Calculations on an O atom (bonded to 4 In; 3.50 Å from the defect) at interstitial H (charge -1; as H on metal; nearest metals Ga at 1.6 Å, In at 2.0 Å, In at 3.1 Å, In at 3.3 Å and In at 3.4 Å) in a-In–Ga–Zn–O with cation ratio In:Ga:Zn = 4:1:1 with r2SCAN (remark: such values missed their lab check; a learned potential made the glass; usually not the lowest form at this charge; includes a lasting rearrangement of the glass; the sign means little, as η is near 1) yield a C_Q (e²qQ/h) of ¹⁷O of 2.15 MHz and a quadrupolar asymmetry of 0.97.